DFT results

We ran detailed balance with unit sticking on optB88-vdW//rev-vdW-DF2 on adsorbed Si2H6 on Si-terminated Mo3Si(110) (remark: the same calculation in rev-vdW-DF2 missed its lab check on binding energies; an adsorbate has partly split) and found that its log10(kd/s⁻¹) for desorption at 200 °C is 1.9, its log10(kd/s⁻¹) for desorption at 300 °C is 4.7 and its log10(kd/s⁻¹) for desorption at 400 °C is 6.6.
When Ir_3 on single-layer WSe2 (lowest heaped or upright form) is calculated with r²SCAN+rVV10, the shortest Ir-Ir distance in the cluster is 2.32 Å, the minimum distance to surface Se atoms is 2.39 Å, the net Bader charge of the cluster is -0.12 e, the total Hirshfeld spin moment of the cluster is 2.6 Bohr magnetons and the cluster–support adhesion energy, E_adh (gas-phase cluster fixed in the adsorbed geometry as reference, positive for binding) is 3.52 eV.
When a free-standing (110) film of 8 cation layers cut from zinc blende (F-43m) AlN (indexed on a 4.4 × 4.4 × 4.4 Å cell, bare) is calculated with LDA on r²SCAN+rVV10 geometries (remark: not checked against measurements), the surface energy σ (mean of both faces) is 2.59 J m⁻², the formation energy E_f with respect to bulk wurtzite (P63mc) is 590.1 meV per cation, the energy of the crystal that it was cut from relative to the bulk wurtzite (P63mc) phase is 45.3 meV per cation and the magnitude of the vacuum-level step across the film is 0.00 eV.
When LaPtIn (P-62m, #189) (r2SCAN structure) is calculated with PBEsol, the average carrier speed at the Fermi level is 3.85 ×10⁵ m/s.
We ran r²SCAN+rVV10//rev-vdW-DF2 on the reaction MoH2Cp2* → MoH2(Cp)* + (Cp)* on Mo(110) precovered with 1.1 (Cp) per nm² (1.75 nm² cell) (remark: the same calculation in rev-vdW-DF2 missed its lab check on clean surfaces' barriers; the barrier may be far too high, as the path may not begin at the reactant's lowest pose; the clean surface was searched harder than the layer; the clean surface's value is doubtful) and found that its change in apparent activation energy relative to the clean surface, both measured from the gas phase is 0.48 eV.
When oxygen-vacancy–sulfur complex near the amorphous SiO2/amorphous InGaZnO4 interface (model no. 2) (1.7 Å into the amorphous SiO2 from interface 1) is calculated with TASK (remark: one site in one model; the same calculation in HSE06 missed its lab check), the (+2/0) charge transition level above the VBM of amorphous InGaZnO4 is 0.51 eV.
We ran r²SCAN+rVV10 on a full inhibitor layer of 3-hexyne (bound by hexyne + H* → C6H11*) on Si(100)-(2×1) with two H per dimer, one on each dimer atom (1.18 nm² cell, 3.4 molecules per nm²) (remark: this layer may not form) and found that its highest occupied level of the slab relative to vacuum is -4.28 eV and its E_CBM − E_vac of the slab is -2.64 eV.
We ran HSE06-D3(BJ)//r²SCAN+rVV10 on the reaction SiH3CH3(g) → SiH2CH3* + H* (dissociative adsorption) at the two atoms of one dimer (bare Si and bare Si) on clean Si(001)-2x1, one subsurface C just under the site (2.36 nm² cell) (remark: not checked against measurements) and found that its adsorption energy before reaction (negative if bound) is -0.76 eV and its ΔE_rxn from the separated reactants to the product is -2.61 eV.